Calculated properties

We ran r2SCAN+rVV10 on LiTlCd$_{2}$Te$_{4}$ (Pmn2$_{1}$) and found that its atomic volume is 34 A^3/atom.
When the (1 0 1) face of calcium pyroarsenate (Ca$_{2}$As$_{2}$O$_{7}$) (P4$_{1}$2$_{1}$2) is calculated with DFT (r2SCAN), the ionization potential (IP) is 7.0 eV.
When CuNbF$_{8}$ (P2$_{1}$) is calculated with hybrid DFT (HSE06), the theoretical min. direct gap is 3.88 eV and the theoretical band gap with SOC is 3.86 eV.
When La$_{3}$As$_{2}$Cl$_{2}$ (R-3m) is calculated with r2SCAN+D4, the shear modulus G is 18 GPa and the Young's modulus of elasticity is 45 GPa.